Simulation summary

Q: What does r2SCAN+rVV10 give for the 121Sb Mössbauer spectrum of Sb3AsS6 (Cmc21)?
A: The ⟨δ⟩ relative to InSb is -5.40 mm/s.

Q: What does r2SCAN+rVV10 give for the 121Sb Mössbauer spectrum of strontium copper antimonide SrCuSb2 (P4/nmm)?
A: The ⟨δ⟩ relative to InSb is -0.29 mm/s.

Task: estimate the r2SCAN+rVV10 result for the 121Sb Mössbauer spectrum of Sr3Ag4Sb4 (Immm).
Answer: ⟨δ⟩ relative to InSb 0.88 mm/s

Q: What does r²SCAN give for the 121Sb Mössbauer spectrum of barium rhodium antimonide BaRh6Sb4 (P-6m2)?
A: The ⟨δ⟩ relative to InSb is 1.64 mm/s.

Q: What does r²SCAN give for the 121Sb Mössbauer spectrum of cobalt palladium antimonide Co3PdSb8 (P2/m)?
A: The ⟨δ⟩ relative to InSb is -0.52 mm/s.

Q: What does r2SCAN+rVV10 give for the 121Sb Mössbauer spectrum of barium nickel antimonide BaNiSb2 (Cmcm)?
A: The ⟨δ⟩ relative to InSb is -0.26 mm/s.

Q: What does r2SCAN+rVV10 give for the 121Sb Mössbauer spectrum of manganese iridium antimonide MnIrSb6 (C2/m)?
A: The ⟨δ⟩ relative to InSb is -0.61 mm/s.

Task: estimate the r2SCAN+rVV10 result for the 121Sb Mössbauer spectrum of ordered ZnSnSb1.5As0.5 (C2).
Answer: ⟨δ⟩ relative to InSb 0.04 mm/s

Q: What does r2SCAN+rVV10 give for the 121Sb Mössbauer spectrum of Rb2SbCl3F2 (P-1)?
A: The ⟨δ⟩ relative to InSb is -7.71 mm/s.

Q: What does r²SCAN give for the 121Sb Mössbauer spectrum of zirconium titanium platinum antimonide ZrTi2Pt4Sb4 (I-42m)?
A: The ⟨δ⟩ relative to InSb is 1.80 mm/s.

Q: What does r2SCAN+rVV10 give for the 121Sb Mössbauer spectrum of Sb4As3Se (Pm)?
A: The ⟨δ⟩ relative to InSb is -4.09 mm/s.

Q: What does r²SCAN give for the 121Sb Mössbauer spectrum of lanthanum palladium gold antimonide La2Pd4AuSb3 (P-4m2)?
A: The ⟨δ⟩ relative to InSb is 1.59 mm/s.

Q: What does r2SCAN+rVV10 give for the 121Sb Mössbauer spectrum of ordered Rb1.5Na0.5AuSb (Pm)?
A: The ⟨δ⟩ relative to InSb is 0.89 mm/s.

Q: What does r2SCAN+rVV10 give for the 121Sb Mössbauer spectrum of CsSb2Br7 (P-1)?
A: The ⟨δ⟩ relative to InSb is -8.01 mm/s.

Task: estimate the r2SCAN+rVV10 result for the 121Sb Mössbauer spectrum of Sb3TeS6 (P21/m).
Answer: ⟨δ⟩ relative to InSb -6.62 mm/s

Task: estimate the r²SCAN result for the 121Sb Mössbauer spectrum of zirconium zinc antimonide Zr5ZnSb9 (P4/n).
Answer: ⟨δ⟩ relative to InSb 0.30 mm/s

Task: estimate the r2SCAN+rVV10 result for the 121Sb Mössbauer spectrum of BaMgSnSb2 (Cmc21).
Answer: ⟨δ⟩ relative to InSb 0.32 mm/s

Task: estimate the r²SCAN result for the 121Sb Mössbauer spectrum of Li3Mg5GeSb3 (R3m).
Answer: ⟨δ⟩ relative to InSb 1.90 mm/s

Task: estimate the r2SCAN+rVV10 result for the 121Sb Mössbauer spectrum of Sb16Te3 (R-3m).
Answer: ⟨δ⟩ relative to InSb -3.07 mm/s

Task: estimate the r2SCAN+rVV10 result for the 121Sb Mössbauer spectrum of VSb (vanadium antimonide) (Pmma).
Answer: ⟨δ⟩ relative to InSb -1.01 mm/s

Q: What does r²SCAN give for the 121Sb Mössbauer spectrum of Zr2SiSb3 (P-4m2)?
A: The ⟨δ⟩ relative to InSb is 0.63 mm/s.

Task: estimate the r2SCAN+rVV10 result for the 121Sb Mössbauer spectrum of LaSnSb2 (C2221).
Answer: ⟨δ⟩ relative to InSb -0.83 mm/s

Task: estimate the r2SCAN+rVV10 result for the 121Sb Mössbauer spectrum of Sb2Se (Cmm2).
Answer: ⟨δ⟩ relative to InSb -3.63 mm/s

Q: What does r2SCAN+rVV10 give for the 121Sb Mössbauer spectrum of strontium antimonide SrSb2 (Pnma)?
A: The ⟨δ⟩ relative to InSb is -0.94 mm/s.